Simulation summary

We ran GGA-PBEsol on the neutral V_O defect (site 1 of 8) in GeHfO8Sn2 in Cm, no. 8 (pure-element reservoirs, 36-atom supercell) and found that its formation enthalpy is 4.11 eV.
We ran r²SCAN on the Cu_Si defect in β-molybdenum disilicide (1 out of 18) and found that its a-axis length is 4.621 Å, its unit cell dimension c is 6.492 Å, its average bond length at the dopant site (10 nearest neighbors) is 2.597 Å and its relative variation of the volume per atom is 0.246 %.
We ran r²SCAN on the neutral V_N defect (site 1 of 2) in N3Ti4 in I4/mmm, no. 139 (supercell size: 35 atoms, chemical potential limit: Ti-rich) and found that its formation enthalpy is 0.21 eV.
When YSc6InSiN7 in P1 (far pair) is calculated with r²SCAN, the minimum distance between the two silicon atoms is 5.622 Å.
When a neutral Mn vacancy in MnFe3Ni4 in P2/m (32-atom cell) is calculated with PBEsol+DMFT, the largest paramagnetic-state d-shell local moment at long times is 3.434 μ_B and the instantaneous d-shell moment (maximum over sites) is 3.617 μ_B.
We ran HSE06 on the FePt3 (10-11) surface in P63/mmc, no. 194 (9.7 Å slab) and found that its electron work function is 4.84 eV.
We ran GGA-PBEsol on the Ga2LaZr2 (100) surface in I4/mmm, no. 139 (8.5 Å slab) and found that its surface formation energy is 1.56 J/m².
We ran GGA-PBEsol on the Zn_Ga defect in AgGa2Nb in P4/mmm, no. 123 (1 out of 16) and found that its density of states N(E) averaged over approximately E_F ± 0.4 eV is 0.327 states/eV per atom.
We ran PBEsol+DMFT on Pd2SrZr in P4/mmm, no. 123 and found that its largest paramagnetic-state d-shell local moment at long times is 0.000 μ_B, its instantaneous d-shell moment (maximum over sites) is 0.693 μ_B and its quasiparticle mass enhancement 1/Z is 1.005.
We ran SevenNet-l3i5 (machine-learned potential) on the Ag_Pb defect (6-fold site) in minium (lead(II,IV) oxide) (1 out of 12) and found that its substitutional energy is 3.22 eV.
When the neutral Ru_W defect in Mo2Ru5W in Fmm2, no. 42 (pure-element reservoirs, 32-atom supercell) is calculated with r²SCAN, the formation enthalpy is 0.27 eV.
We ran HSE06 on Cr2O6Y in P-31m, no. 162 and found that its total magnetic moment per atom is 0.33 Bohr magnetons per atom.
We ran optB88-vdW on the Zr_In defect in indium arsenide (1 out of 27) (remark: doubtful: it includes the strain energy of another functional's geometry) and found that its substitutional energy is -0.29 eV.
When the K_Sr defect (site 3 of 3) in O9Sc4Sr3 in R3, no. 146 (1 out of 6) is calculated with LDA (remark: doubtful: it includes the strain energy of another functional's geometry), the substitutional energy is 4.40 eV.
We ran HSE06 on CdHg2S3 in I-4m2, no. 119 and found that its theoretical band-gap energy is 0.90 eV.
When the Cl2F4Rb2W (010) surface in C2/m, no. 12 (9.2 Å slab) is calculated with HSE06, the theoretical minimum direct band gap is 0.273 eV.
When AlPd2Sr in Pmmn, no. 59 is calculated with mBEEF (remark: doubtful: it includes the strain energy of another functional's geometry), the ΔE_f is -0.88 eV per atom.
When the AuPdSb2Sn6 (100) surface in C2, no. 5 (5.8 Å slab) is calculated with HSE06 (remark: doubtful: it includes the strain energy of another functional's geometry), the surface formation energy is 0.34 J/m².
We ran HISS on a (0001) surface slab of MnNi9Pt2 (t_film ≈ 12 Å, surface ∥ parent {111}_cubic) and found that its total magnetic moment per atom is 1.05 Bohr magnetons per atom.
When CmCdO2 in P4/mmm, no. 123 is calculated with HSE06 (remark: doubtful), the theoretical band-gap energy is 0.00 eV.
When Hf2Pt2S3Se5 in P3m1, no. 156 is calculated with HSE06+D3(BJ), the theoretical width of the largest electronic gap close to E_F is 0.720 eV and the theoretical gap between the highest occupied and lowest unoccupied levels is 0.720 eV.
When FO4RbS in P-1, no. 2 is calculated with HSE06, the theoretical width of the largest electronic gap close to E_F is 5.807 eV and the theoretical gap between the highest occupied and lowest unoccupied levels is 5.807 eV.
We ran vdW-DF2 on the neutral V_N defect (site 4 of 8) in AlGaIn6N8 in Cm, no. 8 (32 atoms/cell) and found that its theoretical width of the largest electronic gap close to E_F is 1.152 eV and its theoretical gap between the highest occupied and lowest unoccupied levels is 0.000 eV.
We ran HISS on the GeTi5 (100) surface in Cmmm, no. 65 (5.8 Å slab) and found that its theoretical band-gap energy is 0.00 eV.